DFT (PBEsol) run on Ba3CaZn4Sn4 (C2/m) finished: cell volume per atom = 28.9 A^3/atom
r²SCAN+D3(BJ) run on Ta2ZnBr5Cl (Cm) finished: energy of mixing ΔE_mix (reference states: Ta2ZnBr6 and Ta2ZnCl6, both in space group C2/m) = 9.330 meV per atom